Computed values

1. AsKO₄Zn (#82): r2SCAN+rVV10 incompressibility 50 GPa
2. W₅Si₃ (pentatungsten trisilicide) (#140): r2SCAN, harmonic lowest Γ-point optical phonon frequency (r2SCAN, negative if imaginary) 100 cm^-1, highest zone-centre mode frequency from r²SCAN, neglecting LO–TO splitting 472 cm^-1, lowest cell-doubling phonon frequency (r2SCAN, negative if imaginary) 62 cm^-1, wavenumber of the largest imaginary mode at the r²SCAN level (written as negative, 0 if absent) 0 cm^-1, highest frequency in the r²SCAN phonon dispersion 472 cm^-1, mean phonon wavenumber at the r²SCAN level 221 cm^-1